At the rev-vdW-DF2 level, 3R-MoS2 (R3m) (+3% uniaxial strain along [0001]) shows a frequency of the lowest Γ-point optical mode (negative values denote imaginary frequencies) of 279.2 cm^-1, an average lattice thermal conductivity at 300 K of 62.41 W/m-K, a κ_L (⊥ c, 300 K) of 92.84 W/m-K and a lattice thermal conductivity (κ_xx + κ_yy + κ_zz)/3 at 300 K with one isotope per element of 72.92 W/m-K. As measured, unstrained MoS2 (P63/mmc) has a thermal conductivity of 50 W/(m K) (multilayer, approximate) and a thermal conductivity of 52 W/(m K) (in the basal plane, 298 K, few-layer, laser-power-dependent Raman).

According to DFT (LDA), HfZrPtN (P6̄m2, hexagonal) has a D(E) averaged from about 0.2 eV below to about 0.2 eV above E_F of 0.742 states/eV per atom.

According to DFT-PBEsol, In2Al3N5 (I-4m2) has a ΔE_f of -0.81 eV per atom.

According to DFT (r2SCAN), K₆Zn₃O (C2/m, monoclinic) (lattice parameters set to K₆Hg₃O values) (remark: without LO-TO splitting) has a top zone-centre optical mode of 282 cm^-1.

At the DFT (LDA) level, Sc2HfCu (P4/mmm) shows a D(E) averaged from about 0.2 eV below to about 0.2 eV above E_F of 0.996 states/eV per atom and an average Fermi velocity of 2.872 10⁵ m/s.

At the hybrid DFT (HSE06) level, ordered SrSe₀.₂₅Te₀.₇₅ (Cmmm, orthorhombic) shows a ΔE_f of -2.02 eV per atom.

According to DFT (LDA), Rb₂CaMgF₆ (Fm3̄m, cubic) (3 GPa) has an atomic volume of 13.9 Å³/atom.

According to MS0, Hg2SnSiBi4 (I-4) has a D(E) averaged from about 0.4 eV below to about 0.4 eV above E_F of 0.212 states/eV per atom.

At the DFT (r2SCAN) level, Ru4CoAl5 (P4/mmm) shows a phonon-limited in-plane resistivity ρ_ab at 300 K of 7.966 μΩ-cm, a c-axis ρ_e-ph at 300 K of 14.27 μΩ-cm, an electron-phonon mass enhancement parameter λ of 0.341 and a mean free path l_e of conduction electrons at 300 K of 9.152 nm.

At the DFT (r2SCAN) level, K₃MgCdBiO₆ (C2, monoclinic) shows an average electron effective mass of 0.45 m₀.

According to r2SCAN+rVV10, KNbO3 (P4mm) has a theoretical electronic band gap of 2.00 eV.

At the PBEsol+SOC level, Au₂AgNiIn₂ (P4̄m2, tetragonal) shows a theoretical electronic band gap of 0.00 eV.

According to DFT-PBEsol, ordered Sr₀.₅Ca₁.₅Zn (P4mm, tetragonal) (remark: without LO-TO splitting) has a top zone-centre optical mode of 173 cm^-1.

According to vdW-DF-cx, Rb₂ZnF₆ (Fm3̄m, cubic) (lattice parameters set to Rb₂HgF₆ values) (remark: doubtful: a missing or small moment may come from starting with too little spin, or none) has a D(E) averaged from about 0.2 eV below to about 0.2 eV above E_F of 1.552 states/eV per atom.

According to MACE-MPA-0 (machine-learned potential), Mo₇Rh (P4/mmm, tetragonal) has a ΔE_f of 0.08 eV per atom.

According to DFT (LDA), Cd₂Zn₂S₃Se (Cmm2, orthorhombic) ([010] axis strained by +3.6%, remaining dimensions unchanged) has a theoretical minimum direct band gap of 0.847 eV.

According to MACE-MPA-0 (machine-learned potential), Nb₂Pd₃ (Immm, orthorhombic) (uniaxial strain ε = -3% along [010]) (remark: without LO-TO splitting) has a top zone-centre optical mode of 184 cm^-1.

At the MACE-MPA-0 (machine-learned potential) level, VGaRu2 (P4/mmm) shows a bulk modulus of 238 GPa.

At the DFT (r2SCAN) level, K₂AgSb (Cmcm, orthorhombic) (uniaxial strain ε = -2.25% along [100]) (remark: without LO-TO splitting) shows a top zone-centre optical mode of 191 cm^-1.

At the DFT-PBEsol level, FeB-type titanium monosilicide (Pnma, orthorhombic) (shear strain of +2.25% between the [100] and [010] directions) shows a frequency of the lowest Γ-point optical mode (negative values denote imaginary frequencies) of 170.7 cm^-1.

At the LDA (VWN) level, Ba2LaS3 (P-3m1) (on the lattice of Ca2LaS3) shows a theoretical electronic band gap of 0.00 eV.

According to r2SCAN+D3(BJ), C₅Sb₄ (R3c, rhombohedral) (remark: doubtful: two programs disagree under rVV10) has a unit-cell edge length a of 8.839 angstrom.

At the DFT (r2SCAN) level, SrBeSbH (P3m1, trigonal) (uniaxial strain ε = -3% along [0001]) shows a frequency of the lowest Γ-point optical mode (negative values denote imaginary frequencies) of 128.1 cm^-1.

According to DFT-PBEsol, Ir₂Rh₃Al₅ (P4/mmm, tetragonal) has a room-temperature resistivity of 5.6 μΩ-cm.

According to DFT (LDA), ordered PbSe₀.₅S₀.₅ (C2/m, monoclinic) has a G_VRH of 34.63 GPa, a Hill-averaged Young's modulus of 87.49 GPa, a highest zone-center phonon frequency of the computed cell of 207.3 cm^-1, a ν_H of 0.263, a speed of sound (longitudinal, polycrystalline) of 3.567 km s⁻¹ and an isotropic aggregate V_S of 2.022 km s⁻¹.

According to MACE-MPA-0 (machine-learned potential), Al4Pb (I4/m) has an atomic volume of 20.2 Å³/atom.

According to hybrid DFT (HSE06), TaMoRu₄Pt₂ (I4/mmm, tetragonal) has a theoretical electronic band gap of 0.00 eV.

According to PET-OMat-S (machine-learned potential), In₂GaNSb₂ (P3m1, trigonal) (+3% isotropic strain within the (112̄0) plane) has a strain energy E_s of 10.32 meV/atom and a direction-averaged in-plane stress σ_ip (positive for tension) of 1.900 GPa.

At the r2SCAN+D3(BJ) level, CaHN (I4mm, tetragonal) shows a frequency of the lowest Γ-point optical mode (negative values denote imaginary frequencies) of 262.3 cm^-1, a direction-averaged optical dielectric constant of 4.192, a zero-frequency electronic refractive index (directional average) of 2.047 and an extraordinary minus ordinary refractive index of -0.030.

According to DFT-PBEsol, ordered Sn₀.₂₅Ge₀.₇₅S₂ (P1, triclinic) has a hole conductivity effective mass (directional harmonic mean) of 0.679 m₀, a G_VRH of 13.40 GPa, a Hill-averaged Young's modulus of 32.42 GPa, a highest zone-center phonon frequency of the computed cell of 404.6 cm^-1, an enthalpy of mixing ΔH_mix from the Pna21 end members SnS₂ and GeS₂ of -1.289 meV/atom and a ν_H of 0.210.

At the DFT (r2SCAN) level, ordered Ga₀.₂Al₀.₈N (Immm, orthorhombic) (9 GPa) shows a unit-cell edge length a of 2.851 angstrom, a unit-cell edge length b of 4.033 angstrom, a c-axis length of 14.27 angstrom, a volumetric mass density of 5.014 g cm⁻³, a mean nearest-neighbour (NN) spacing of 1.999 angstrom and a shortest Ga–neighbor distance in the first coordination shell of 2.016 angstrom.

According to MACE-MPA-0+D3(BJ) (machine-learned potential), LaHfTaO6 (P42nm) has a ΔE_f of -3.46 eV per atom.